Relaxed structures from a DFT study of interstitial O at the threading mixed (a+c) dislocation in GaN (P63mc)

They can include metastable forms and reference structures, such as a clean host or a free molecule. Learned potentials proposed many of the starting structures, and made any amorphous part.

The defect in the dipole's cell (Ga336N336O), relaxed in r2SCAN:
673
Lattice="19.2073 -19.3712 2.4399 18.9034 19.3712 -3.2153 0 0 10.3674" pbc="T T T"
N 21.706 9.223 -1.768
N 16.929 12.02 -1.831
N 23.333 12.003 -1.782
N 20.161 11.995 -1.735
N 15.382 14.905 -1.708
Ga 13.667 10.171 -1.551
N 18.71 14.78 -1.614
N 21.917 14.769 -1.613
Ga 28.04 7.459 -1.511
Ga 26.448 10.17 -1.371
N 20.626 17.541 -1.398
N 17.445 17.586 -1.383
Ga 16.885 10.134 -1.259
Ga 15.313 12.994 -1.269
Ga 24.909 7.434 -1.204
Ga 23.296 10.166 -1.173
Ga 24.937 12.921 -1.177
Ga 26.615 4.73 -1.137
Ga 18.544 7.358 -1.137
Ga 21.754 7.396 -1.084
Ga 20.111 10.141 -1.135
Ga 18.564 12.909 -1.092
Ga 21.771 12.913 -1.07
Ga 20.332 4.619 -0.918
Ga 23.506 4.657 -0.947
Ga 17.137 15.717 -0.938
Ga 20.356 15.678 -0.905
Ga 28.587 2.108 -0.81
Ga 25.45 1.928 -0.718
Ga 19.083 18.458 -0.671
Ga 35.33 0.976 -0.593
Ga 32.205 1.264 -0.586
Ga 19.138 1.828 -0.633
Ga 22.296 1.874 -0.648
Ga 30.294 -0.478 -0.504
Ga 24.202 -0.878 -0.357
Ga 27.317 -0.774 -0.391
N 32.569 4.792 -0.372
N 7.078 4.639 -0.276
Ga 12.85 0.538 -0.126
Ga 34.167 3.789 -0.102
N 10.353 4.571 -0.11
N 8.86 7.39 -0.067
Ga 29.268 -3.471 -0.046
Ga 9.882 0.841 0.035
Ga 6.731 0.913 0.05
Ga 3.565 0.921 0.071
N 10.526 10.192 0.089
N 12.12 7.314 0.219
Ga 16.79 -3.795 0.311
Ga 5.441 3.696 0.272
Ga 8.653 3.662 0.335
N 29.555 4.814 0.26
N 13.721 4.401 0.406
N 27.979 7.482 0.429
N 13.737 10.158 0.42
Ga 7.208 6.467 0.453
Ga 11.927 3.571 0.559
Ga 10.428 6.408 0.639
N 15.332 7.275 0.594
N 26.405 10.191 0.574
Ga 31.201 -6.33 0.714
N 12.202 -4.766 0.724
Ga 31.189 4.089 0.711
N 24.887 7.429 0.742
N 16.922 10.12 0.707
N 15.404 12.976 0.7
Ga 15.398 -6.582 0.83
N 26.585 4.709 0.804
N 18.565 7.332 0.827
N 20.117 10.137 0.822
N 23.277 10.173 0.777
N 24.896 12.951 0.772
N 10.642 -7.429 0.883
N 17.128 4.503 0.924
Ga 29.607 6.618 0.88
N 21.757 7.381 0.87
Ga 12.089 9.194 0.863
N 18.585 12.919 0.868
N 21.755 12.932 0.883
N 20.36 4.585 1.042
N 23.517 4.633 1.004
Ga 13.676 6.282 1.02
N 17.221 15.739 1.022
N 33.483 -1.593 1.079
N 28.636 2.047 1.136
Ga 28.018 9.284 1.059
Ga 13.731 12.022 1.076
N 20.356 15.711 1.051
N 7.548 -7.38 1.239
Ga 13.845 -4.057 1.183
N 25.483 1.895 1.24
Ga 15.287 9.162 1.197
Ga 12.276 -6.578 1.333
N 9.224 -4.661 1.269
N 32.236 1.362 1.343
N 16.011 1.636 1.347
N 19.168 1.782 1.326
N 22.329 1.84 1.309
Ga 26.499 6.548 1.309
Ga 24.878 9.258 1.343
N 19.061 18.503 1.283
N 30.257 -0.422 1.408
N 35.363 1.053 1.364
Ga 28.188 3.865 1.395
Ga 16.955 6.397 1.406
Ga 18.514 9.198 1.415
Ga 16.949 11.974 1.381
Ga 10.691 -9.232 1.498
N 6.157 -4.602 1.505
Ga 20.189 6.453 1.549
Ga 23.369 6.488 1.516
Ga 21.718 9.229 1.462
Ga 20.165 11.977 1.491
Ga 23.343 11.997 1.451
Ga 15.601 14.789 1.526
Ga 33.093 -3.387 1.582
N 11.202 -1.983 1.564
N 21.08 -0.962 1.643
N 24.235 -0.916 1.598
N 27.334 -0.801 1.552
Ga 15.604 3.508 1.583
Ga 18.756 14.746 1.612
Ga 21.923 14.749 1.617
N 8.057 -1.847 1.69
N 14.764 -1.365 1.7
N 17.904 -1.056 1.713
Ga 18.81 3.653 1.738
Ga 25.131 3.75 1.669
Ga 9.163 -6.499 1.781
Ga 10.829 -3.82 1.85
N 29.479 -3.399 1.848
N 4.894 -1.828 1.776
Ga 35.144 -0.818 1.807
N 12.833 0.568 1.803
Ga 21.995 3.704 1.759
N 34.141 3.879 1.832
Ga 17.455 17.545 1.843
Ga 20.616 17.518 1.831
N 23.042 -3.707 1.918
N 26.269 -3.654 1.935
Ga 32.047 -0.607 1.936
N 19.878 -3.747 2.007
N 3.593 0.945 2.025
N 6.756 0.941 2.004
N 9.897 0.883 1.987
Ga 23.966 0.96 2.021
Ga 27.146 1.077 1.957
Ga 30.365 1.532 2.023
N 23.069 -14.722 2.132
N 24.829 -6.451 2.139
Ga 7.765 -3.705 2.14
Ga 17.67 0.831 2.096
Ga 20.805 0.914 2.063
N 19.9 -14.716 2.205
N 24.829 -11.965 2.249
N 23.274 -9.219 2.249
N 21.629 -6.483 2.172
N 16.774 -3.88 2.247
Ga 14.655 0.577 2.246
Ga 33.845 2.024 2.15
N 5.467 3.72 2.229
N 21.631 -11.975 2.271
N 26.495 -9.19 2.303
N 28.089 -6.381 2.276
Ga 4.629 -3.688 2.27
N 30.926 -3.273 2.285
Ga 25.876 -1.771 2.332
Ga 29.016 -1.557 2.271
N 8.684 3.697 2.298
N 16.782 -14.651 2.398
N 18.476 -11.963 2.436
N 20.096 -9.242 2.354
N 18.477 -6.534 2.365
Ga 19.556 -1.881 2.425
Ga 22.715 -1.834 2.357
Ga 12.88 -1.401 2.405
Ga 9.706 -1.003 2.389
N 7.23 6.485 2.412
Ga 16.393 -2.033 2.526
Ga 3.346 -0.921 2.512
Ga 6.52 -0.929 2.462
N 11.961 3.594 2.517
N 31.057 3.775 2.529
Ga 19.604 -18.449 2.556
N 16.939 -9.25 2.618
Ga 24.688 -4.574 2.628
N 10.463 6.425 2.605
Ga 21.474 -15.681 2.739
N 31.386 -6.326 2.709
Ga 21.499 -4.618 2.669
Ga 27.989 -4.474 2.705
Ga 11.564 1.698 2.716
Ga 8.384 1.817 2.731
Ga 5.212 1.851 2.724
N 15.336 -11.928 2.756
Ga 23.247 -7.363 2.823
N 15.342 -6.554 2.768
Ga 18.392 -4.68 2.848
Ga 2.046 1.851 2.755
N 29.542 6.553 2.818
N 12.124 9.185 2.836
Ga 18.335 -15.672 2.856
Ga 20.063 -12.914 2.947
Ga 23.223 -12.904 2.854
Ga 21.7 -10.148 2.932
Ga 24.879 -10.119 2.899
Ga 20.093 -7.405 2.94
Ga 26.461 -7.312 2.864
Ga 7.097 4.611 2.945
Ga 32.669 4.692 2.876
Ga 28.085 -10.119 3.026
N 13.788 -9.232 3.011
N 13.729 -3.775 3.001
N 13.738 6.291 2.998
N 27.968 9.254 3
N 13.756 12.032 3.049
Ga 18.554 -10.157 3.117
Ga 29.713 -7.285 3.12
Ga 10.359 4.527 3.102
Ga 8.847 7.371 3.149
Ga 16.939 -12.879 3.185
N 12.205 -11.884 3.2
Ga 16.971 -7.434 3.231
N 15.319 9.159 3.17
N 12.215 -6.522 3.272
Ga 15.32 -4.716 3.324
N 28.093 3.754 3.337
N 26.445 6.498 3.253
N 24.85 9.24 3.289
Ga 10.489 10.17 3.298
Ga 15.415 -10.136 3.448
N 10.636 -9.199 3.439
N 16.983 6.376 3.372
Ga 12.081 7.288 3.429
N 18.529 9.193 3.377
N 21.711 9.219 3.415
N 16.969 11.987 3.35
N 20.176 11.986 3.449
N 23.339 12 3.402
Ga 31.647 -4.477 3.536
N 33.365 -3.48 3.476
N 15.541 3.518 3.521
Ga 29.692 4.76 3.509
N 20.181 6.428 3.506
N 23.337 6.454 3.467
N 15.541 14.823 3.488
Ga 13.831 -12.794 3.598
N 25.068 3.688 3.616
Ga 13.76 4.413 3.643
Ga 13.69 10.143 3.64
N 18.748 14.769 3.577
N 21.931 14.766 3.573
Ga 13.841 -7.438 3.669
N 9.105 -6.458 3.724
N 18.769 3.621 3.697
N 21.947 3.659 3.713
Ga 28.039 7.459 3.673
N 10.737 -3.736 3.785
N 35.147 -0.782 3.759
Ga 15.3 7.282 3.807
Ga 26.45 10.17 3.814
N 20.636 17.538 3.788
N 17.463 17.566 3.805
Ga 12.266 -10.098 3.869
N 32.119 -0.556 3.861
N 27.091 0.986 3.919
Ga 16.901 10.113 3.928
Ga 15.36 12.932 3.923
Ga 12.352 -4.723 3.97
N 17.623 0.789 4.045
N 20.754 0.863 4.016
N 23.909 0.902 3.977
N 30.299 1.362 3.962
Ga 26.617 4.726 4.05
Ga 18.55 7.35 4.049
Ga 24.911 7.432 3.981
Ga 20.117 10.135 4.05
Ga 23.3 10.164 4.011
Ga 24.94 12.92 4.007
Ga 10.709 -7.41 4.128
N 7.705 -3.656 4.086
N 33.851 2.106 4.102
Ga 17.086 4.554 4.139
Ga 21.757 7.392 4.1
Ga 18.582 12.898 4.091
Ga 21.778 12.91 4.114
N 4.591 -3.648 4.221
N 28.984 -1.76 4.231
N 14.618 0.549 4.179
Ga 23.509 4.654 4.237
N 22.668 -1.887 4.31
N 25.837 -1.839 4.285
Ga 33.518 -1.697 4.32
N 12.827 -1.327 4.341
N 9.649 -0.95 4.349
Ga 20.335 4.616 4.267
Ga 17.177 15.693 4.268
Ga 20.37 15.674 4.284
N 19.506 -1.936 4.379
N 6.467 -0.882 4.418
Ga 28.599 2.095 4.377
N 19.631 -18.415 4.512
Ga 7.577 -7.38 4.479
Ga 9.258 -4.687 4.513
N 16.391 -2.112 4.477
N 3.305 -0.878 4.466
Ga 22.302 1.87 4.535
Ga 25.461 1.92 4.468
Ga 19.088 18.453 4.513
N 21.449 -4.659 4.621
N 24.656 -4.614 4.585
Ga 35.351 0.994 4.594
Ga 32.213 1.27 4.588
Ga 15.989 1.712 4.57
Ga 19.142 1.825 4.551
N 21.494 -15.657 4.692
Ga 6.16 -4.619 4.741
N 27.976 -4.538 4.684
Ga 30.336 -0.527 4.665
N 11.502 1.782 4.674
N 2.003 1.894 4.708
N 5.17 1.892 4.679
N 8.347 1.865 4.688
N 18.344 -15.631 4.805
N 23.232 -12.888 4.809
N 23.226 -7.381 4.778
N 26.459 -7.337 4.828
N 18.316 -4.737 4.793
Ga 11.151 -2.07 4.798
Ga 24.222 -0.882 4.828
Ga 27.371 -0.805 4.795
N 32.569 4.795 4.812
N 20.057 -12.895 4.897
N 21.685 -10.145 4.883
N 24.883 -10.119 4.857
N 20.049 -7.424 4.888
Ga 8.029 -1.881 4.917
Ga 14.737 -1.283 4.937
Ga 17.886 -0.994 4.935
Ga 21.06 -0.923 4.87
N 7.078 4.637 4.907
N 28.107 -10.123 4.99
Ga 4.873 -1.851 5.005
N 16.91 -12.853 5.126
N 18.519 -10.155 5.062
N 29.729 -7.316 5.087
Ga 23.018 -3.673 5.139
Ga 26.234 -3.624 5.133
Ga 12.852 0.537 5.057
Ga 34.171 3.796 5.08
N 10.354 4.569 5.073
N 8.857 7.382 5.115
N 16.903 -7.464 5.174
Ga 19.866 -3.707 5.237
Ga 9.884 0.84 5.219
Ga 6.734 0.913 5.233
Ga 18.098 -17.492 5.273
N 15.203 -4.807 5.262
Ga 3.571 0.922 5.254
N 10.513 10.177 5.268
Ga 19.954 -14.748 5.439
Ga 23.105 -14.749 5.361
N 15.358 -10.153 5.389
Ga 21.629 -6.457 5.404
Ga 24.81 -6.427 5.365
N 31.389 -4.447 5.444
Ga 29.545 -3.569 5.37
N 29.549 4.812 5.447
N 12.119 7.312 5.403
N 13.761 -12.834 5.538
Ga 21.662 -11.985 5.504
Ga 24.838 -11.976 5.474
Ga 23.279 -9.21 5.477
Ga 26.477 -9.192 5.522
Ga 28.045 -6.39 5.489
Ga 16.795 -3.796 5.494
Ga 5.442 3.695 5.455
Ga 8.654 3.661 5.519
Ga 16.857 -14.698 5.639
Ga 20.122 -9.233 5.59
N 13.767 -7.472 5.609
Ga 18.499 -6.505 5.605
N 13.724 4.401 5.591
Ga 7.205 6.462 5.636
N 27.977 7.481 5.613
N 13.721 10.166 5.613
Ga 18.527 -11.98 5.675
Ga 11.929 3.57 5.743
N 12.203 -10.127 5.808
Ga 10.426 6.405 5.823
N 15.33 7.28 5.78
N 26.403 10.192 5.758
Ga 16.986 -9.261 5.859
Ga 31.302 -6.378 5.906
N 12.204 -4.766 5.907
Ga 31.187 4.098 5.895
N 24.888 7.427 5.926
N 16.914 10.128 5.894
N 15.357 12.967 5.889
Ga 15.4 -11.965 5.997
Ga 15.4 -6.582 6.013
N 26.591 4.7 5.991
N 18.564 7.336 6.012
Ga 12.08 9.191 6.047
N 20.112 10.141 6.007
N 23.275 10.175 5.961
N 24.891 12.952 5.956
N 10.643 -7.429 6.067
N 17.128 4.505 6.109
Ga 29.604 6.617 6.065
N 21.757 7.382 6.054
N 18.563 12.921 6.051
N 21.745 12.934 6.068
N 20.361 4.586 6.226
N 23.52 4.63 6.188
Ga 13.675 6.283 6.204
Ga 28.016 9.284 6.243
N 17.093 15.722 6.226
N 20.311 15.706 6.24
Ga 13.844 -9.262 6.254
N 33.501 -1.662 6.272
N 28.648 2.017 6.328
Ga 13.68 12.045 6.264
Ga 12.271 -11.924 6.443
N 7.55 -7.38 6.422
Ga 13.847 -4.057 6.365
N 25.493 1.882 6.426
Ga 15.277 9.171 6.381
Ga 12.277 -6.578 6.516
N 9.226 -4.661 6.453
Ga 33.172 -3.553 6.5
N 32.242 1.334 6.529
N 16.011 1.638 6.531
N 19.169 1.783 6.51
N 22.332 1.839 6.493
Ga 26.499 6.543 6.493
Ga 24.876 9.258 6.526
N 19.031 18.494 6.467
N 30.307 -0.543 6.592
N 35.362 1.03 6.554
Ga 28.193 3.846 6.58
Ga 16.953 6.4 6.59
Ga 18.507 9.205 6.6
Ga 21.714 9.232 6.646
Ga 16.921 11.989 6.57
Ga 23.337 11.999 6.635
Ga 10.692 -9.232 6.682
N 6.163 -4.603 6.689
N 11.203 -1.983 6.748
N 27.369 -0.848 6.745
Ga 20.188 6.456 6.733
Ga 23.369 6.487 6.7
Ga 20.151 11.984 6.675
Ga 15.372 14.809 6.674
N 21.081 -0.961 6.826
N 24.24 -0.919 6.782
Ga 15.601 3.511 6.764
Ga 18.684 14.749 6.794
Ga 21.896 14.751 6.801
N 8.059 -1.847 6.874
N 14.765 -1.364 6.884
N 17.905 -1.055 6.896
Ga 18.809 3.655 6.922
Ga 21.996 3.704 6.942
Ga 25.135 3.742 6.851
Ga 9.164 -6.499 6.965
Ga 10.831 -3.82 7.034
N 4.898 -1.829 6.961
Ga 35.152 -0.852 6.993
N 12.833 0.569 6.987
N 34.142 3.872 7.014
Ga 17.414 17.536 7.027
Ga 20.595 17.516 7.014
N 23.029 -3.707 7.096
N 26.227 -3.673 7.093
Ga 32.116 -0.583 7.1
Ga 27.154 1.043 7.138
N 18.058 -17.441 7.227
N 19.874 -3.746 7.188
N 3.595 0.944 7.21
N 6.757 0.941 7.188
N 9.898 0.883 7.171
Ga 20.806 0.914 7.246
Ga 23.968 0.957 7.204
Ga 30.363 1.485 7.197
N 23.07 -14.723 7.315
N 24.817 -6.459 7.324
Ga 7.768 -3.705 7.325
N 29.48 -3.577 7.33
Ga 17.67 0.832 7.279
Ga 33.85 2.018 7.334
N 19.904 -14.712 7.388
N 24.826 -11.97 7.431
N 23.269 -9.223 7.432
N 21.625 -6.483 7.356
N 16.772 -3.879 7.431
Ga 14.655 0.578 7.43
N 5.467 3.719 7.413
N 21.631 -11.975 7.454
N 20.095 -9.241 7.537
N 26.484 -9.206 7.483
N 18.475 -6.533 7.548
N 28.054 -6.421 7.454
Ga 4.635 -3.688 7.455
Ga 22.713 -1.835 7.538
Ga 25.873 -1.787 7.506
Ga 29.036 -1.65 7.469
N 8.684 3.697 7.481
N 16.787 -14.646 7.582
N 18.476 -11.961 7.62
Ga 19.555 -1.88 7.608
Ga 12.881 -1.401 7.589
Ga 9.707 -1.002 7.573
Ga 6.522 -0.929 7.647
N 7.226 6.481 7.596
Ga 19.615 -18.444 7.74
Ga 16.393 -2.032 7.709
Ga 3.349 -0.921 7.696
N 11.961 3.595 7.701
N 31.064 3.773 7.707
N 16.938 -9.249 7.801
Ga 24.655 -4.582 7.806
N 10.462 6.425 7.789
Ga 21.477 -15.68 7.922
N 15.336 -11.927 7.939
N 31.324 -6.379 7.85
Ga 21.489 -4.619 7.852
Ga 27.86 -4.525 7.886
Ga 11.564 1.698 7.9
Ga 2.046 1.849 7.939
Ga 8.385 1.816 7.915
Ga 5.212 1.85 7.908
Ga 18.341 -15.665 8.041
Ga 23.221 -12.906 8.038
Ga 23.237 -7.369 8.007
N 15.341 -6.554 7.952
Ga 18.389 -4.679 8.032
N 29.543 6.553 8.002
N 12.112 9.19 8.02
Ga 20.063 -12.912 8.131
Ga 21.697 -10.149 8.116
Ga 24.871 -10.128 8.083
Ga 20.09 -7.405 8.125
Ga 26.436 -7.337 8.051
Ga 7.096 4.609 8.129
Ga 32.672 4.691 8.06
Ga 28.075 -10.131 8.208
N 13.787 -9.232 8.195
N 13.727 -3.774 8.184
N 13.735 6.296 8.181
N 27.967 9.254 8.184
N 13.681 12.095 8.237
Ga 18.553 -10.156 8.301
Ga 29.666 -7.312 8.303
Ga 31.188 -4.468 8.292
Ga 10.359 4.527 8.286
Ga 8.843 7.366 8.333
Ga 16.939 -12.876 8.369
N 12.202 -11.885 8.384
Ga 16.969 -7.434 8.415
N 26.444 6.5 8.436
N 15.301 9.181 8.352
N 12.214 -6.521 8.456
Ga 15.318 -4.715 8.508
N 32.995 -3.58 8.467
N 28.093 3.758 8.518
N 24.848 9.242 8.473
Ga 10.47 10.164 8.485
Ga 15.414 -10.135 8.632
N 10.635 -9.199 8.623
N 16.977 6.384 8.555
N 23.334 6.457 8.65
Ga 12.079 7.292 8.613
N 18.516 9.207 8.561
N 15.539 3.521 8.703
Ga 29.697 4.757 8.689
N 20.176 6.434 8.689
Ga 13.831 -12.791 8.782
N 25.065 3.691 8.797
Ga 13.759 4.416 8.826
Ga 13.84 -7.438 8.853
N 9.102 -6.457 8.908
N 35.083 -0.825 8.941
N 18.766 3.625 8.88
N 21.943 3.662 8.896
N 10.734 -3.736 8.969
N 32.07 -0.571 9.035
Ga 15.293 7.294 8.989
Ga 12.265 -10.098 9.053
N 27.077 0.994 9.096
N 30.284 1.37 9.129
Ga 12.35 -4.722 9.154
N 17.62 0.791 9.229
N 20.749 0.865 9.199
N 23.9 0.905 9.159
Ga 10.707 -7.409 9.312
N 7.698 -3.656 9.271
N 33.841 2.096 9.28
Ga 17.082 4.558 9.321
N 4.574 -3.649 9.407
N 28.942 -1.711 9.41
N 14.616 0.55 9.363
N 22.653 -1.887 9.492
N 25.808 -1.839 9.462
Ga 33.428 -1.747 9.486
N 12.825 -1.326 9.525
N 9.645 -0.95 9.533
N 19.499 -1.935 9.563
N 6.46 -0.882 9.602
N 19.633 -18.419 9.696
Ga 7.574 -7.379 9.663
Ga 9.253 -4.686 9.697
N 16.388 -2.111 9.66
N 3.291 -0.88 9.651
N 21.427 -4.662 9.804
N 24.597 -4.62 9.767
N 27.772 -4.566 9.839
Ga 15.986 1.714 9.753
N 21.493 -15.659 9.876
Ga 6.15 -4.618 9.925
N 11.5 1.782 9.858
N 1.994 1.89 9.892
N 5.166 1.891 9.863
N 8.344 1.865 9.871
N 18.343 -15.638 9.99
N 23.23 -12.891 9.993
N 24.875 -10.126 10.041
N 23.212 -7.388 9.962
N 26.432 -7.353 10.015
N 18.308 -4.738 9.977
Ga 11.149 -2.07 9.982
N 20.055 -12.898 10.081
N 21.681 -10.149 10.067
N 20.042 -7.427 10.072
O 30.757 -4.656 10.096
Ga 8.025 -1.881 10.101
Ga 14.735 -1.282 10.121
Ga 17.881 -0.993 10.119
Ga 21.051 -0.92 10.054
N 18.517 -10.157 10.246
N 28.094 -10.133 10.173
Ga 4.864 -1.851 10.189
N 16.909 -12.856 10.31
N 29.673 -7.34 10.278
Ga 22.986 -3.672 10.328
Ga 26.144 -3.622 10.337
N 16.9 -7.465 10.357
N 15.199 -4.807 10.446
Ga 19.854 -3.706 10.423
Ga 18.097 -17.501 10.457
Ga 23.104 -14.751 10.545
Ga 24.792 -6.431 10.548
Ga 19.953 -14.751 10.623
N 15.358 -10.153 10.573
Ga 21.62 -6.459 10.588
N 13.763 -12.835 10.722
Ga 21.66 -11.988 10.688
Ga 24.836 -11.979 10.658
Ga 23.273 -9.214 10.662
Ga 26.468 -9.198 10.708
Ga 28.003 -6.38 10.672
Ga 16.857 -14.702 10.823
Ga 20.119 -9.235 10.775
N 13.765 -7.473 10.793
Ga 18.495 -6.506 10.789
Ga 18.526 -11.982 10.859
N 12.203 -10.127 10.992
Ga 16.985 -9.261 11.043
Ga 15.401 -11.966 11.181
Ga 13.844 -9.263 11.438
Ga 12.272 -11.924 11.627
N 18.042 -17.455 12.409
